We ran PBEsol on a (110) film of PdRhScMg (≈11-Å-thick layer) and found that its workfunction is 4.08 eV.

When the (110) surface of TaSi2C3 (Cmc2_1) (14.7 Å thick film) is calculated with r2SCAN+SOC, the workfunction is 3.50 eV.

We ran PBEsol on the (100) surface of YFe4As2 (P42/mnm) (7.1 Å film) and found that its workfunction is 4.60 eV.

We ran r2SCAN on the (11-20) surface of TiTa2SiC4 (P3m1) (6.5 Å thick film) and found that its workfunction is 3.81 eV.

When the (110) surface of rock-salt holmium antimonide (4.3 Å thick film) is calculated with PBEsol, the workfunction is 4.49 eV.

When the (100) surface of UCuSb2 (P4/nmm) (6.4 Å film) is calculated with r2SCAN, the workfunction is 4.16 eV.

We ran r2SCAN on the (101) surface of In2ZnPd3 (P4/mmm) (12.0 Å thick film) and found that its workfunction is 4.29 eV.

When the (110) surface of MoTa3N4 (P2/m) (12.5 Å thick film) is calculated with HISS, the workfunction is 4.48 eV.

We ran HSE06 on the (001) surface of lutetium dodecaboride (Fm-3m) (11.1 Å thick film) and found that its workfunction is 5.48 eV. As measured, LuB12 (phase not stated) has a work function of 4.3 eV (compact sample, effective value at 1900 K, thermionic emission).

When the (100) surface of Sc3CAs (Cmcm) (5.3 Å thick film) is calculated with r2SCAN+SOC, the workfunction is 3.06 eV.

When the (101) surface of Ta4NbW (P4/mmm) (9.3 Å film) is calculated with PBEsol, the workfunction is 3.92 eV.

When the (11-20) surface of Sc2SeS (P63/mmc) (7.3 Å film) is calculated with PBEsol, the workfunction is 3.22 eV.

We ran r2SCAN on the (101) surface of rutile iridium oxide (12.9 Å thick film) and found that its workfunction is 5.33 eV.

When the (100) surface of RhFeBaP2 (I-4m2) (7.7 Å thick film) is calculated with HSE06, the workfunction is 3.77 eV.

When the (10-10) surface of Sn2NiPd (P-3m1) (13.9 Å thick film) is calculated with PBEsol, the workfunction is 4.24 eV.

When the (100) surface of SnNiRhLaSb (P4/nmm) (4.4 Å thick film) is calculated with r2SCAN+rVV10, the workfunction is 4.00 eV.